DFT (r2SCAN) predicts that the (110) surface plane of K2NiF4-type Ca2GeO4 (top layer half a plane of O, then Ca2GeO2, from the bulk band edges) has an electron affinity of 2.50 eV.

DFT (r2SCAN) predicts that the (100) surface of SnB4O7 in Pmn21 (ending in half a plane of SnO over B, from the bulk band edges) has an electron affinity of 1.55 eV.

DFT (r2SCAN) predicts that the (101) surface plane of Hf2 N2 S1 in #71 (top layer Hf, then N, from the bulk band edges) has an electron affinity of 1.58 eV.

r2SCAN+rVV10 predicts that the (101) surface plane of Ag2 Al1 Ga1 Te4 in #82 (top layer Te, then Ga, from the bulk band edges) has an electron affinity of 4.09 eV.

DFT (r2SCAN) predicts that the (10-11) surface of La2MgGeO6 in R-3 (ending in half a plane of Mg over O, from the bulk band edges) has an electron affinity of -0.69 eV.

hybrid DFT (HSE06) predicts that the (20-1) surface plane of As1 Be1 P1 Sn1 in #9 (top layer P, then Sn, from the bulk band edges) has an electron affinity of 4.11 eV.

hybrid DFT (HSE06) predicts that the (110) surface plane of Ca1 Mo1 O4 in #141 (top layer 2 O, then CaMo, from the bulk band edges) has an electron affinity of 3.72 eV.

hybrid DFT (HSE06) predicts that the (010) surface plane of As2 Ba1 O6 in #15 (top layer 2 O, then As, from the bulk band edges) has an electron affinity of 4.12 eV.

DFT (r2SCAN) gives the (121) surface plane of Ge2 Mg1 Sr3 in #72 (top layer Sr, then Sr and SrMg, from the bulk band edges) an electron affinity of 1.58 eV.

DFT (r2SCAN) gives the (11-1) surface plane of In1 O6 Sr2 Ta1 in #12 (top layer Sr1.5O1.5 (out of Sr2O2), then O, from the bulk band edges) an electron affinity of -0.04 eV.

r2SCAN+rVV10 predicts that the (001) surface of InGaAlSb3 in Imm2 (ending in half a plane of In over Sb and Ga, from the bulk band edges) has an electron affinity of 3.76 eV.

hybrid DFT (HSE06) gives the (11-20) surface of CaSc2TiO6 in R3 (ending in O over O and O, from the bulk band edges) an electron affinity of 2.37 eV.

DFT (r2SCAN) gives the (11-20) surface plane of Fe1 La3 S7 Si1 in #173 (top layer half a plane of Fe2Si2S2, then 2 S, from the bulk band edges) an electron affinity of 3.77 eV.

hybrid DFT (HSE06) predicts that the (100) surface of monoclinic Gd2O3 in C2/m (ending in O over Gd, from the bulk band edges) has an electron affinity of 0.81 eV. Experiment gives Gd2O3 (Ia-3) an electron affinity of 2.5 eV.

r2SCAN+rVV10 predicts that the (100) surface plane of As2 K2 Pd1 in #63 (top layer As, then K2Pd, from the bulk band edges) has an electron affinity of 2.34 eV.

r2SCAN+rVV10 gives the (100) surface plane of As1 Ba1 Mg1 P1 Sr1 in #36 (top layer As1 Ba1 Mg1 P1 Sr1, then As1 Ba1 Mg1 P1 Sr1, from the bulk band edges) an electron affinity of 2.56 eV.

DFT (r2SCAN) gives the (11-20) surface plane of Cl3 Nd3 O6 U1 in #176 (top layer Cl, then Cl, half a plane of Nd, 2 O and Nd, from the bulk band edges) (remark: 4f levels left out) an electron affinity of 4.41 eV.

hybrid DFT (HSE06) gives the (100) surface plane of Se5 Sn1 Sr4 in #79 (top layer half a plane of SnSe, then SrSe, from the bulk band edges) an electron affinity of 2.08 eV.

DFT (r2SCAN) predicts that the (001) surface of GdY15O24 in C2 (ending in YO2 over O, 2 Y, O, YO2, YO3 and 2 Y, from the bulk band edges) has an electron affinity of 0.69 eV.

DFT (r2SCAN) predicts that the (20-1) surface plane of Nb1 O5 Ta1 in #9 (top layer half a plane of O, then Nb and 2 O, from the bulk band edges) has an electron affinity of 5.71 eV.

hybrid DFT (HSE06) gives the (10-1) surface plane of Lu2 O6 W1 in #13 (top layer 2 O, then W, from the bulk band edges) an electron affinity of 4.03 eV.

r2SCAN+rVV10 gives the (0001) surface plane of Al1 K6 Na3 Sb4 in #194 (top layer half a plane of K, then Na3AlSb3, from the bulk band edges) an electron affinity of 1.48 eV.

r2SCAN+U predicts that the (101) surface of Cu3Mn2F12·12H2O in P-1 (ending in 4 H over 2 F, from the bulk band edges) has an electron affinity of 4.41 eV.

hybrid DFT (HSE06) gives the (112) surface plane of F1 Sb3 Sr5 in #140 (top layer half a plane of Sr2F2, then Sr, from the bulk band edges) an electron affinity of 1.39 eV.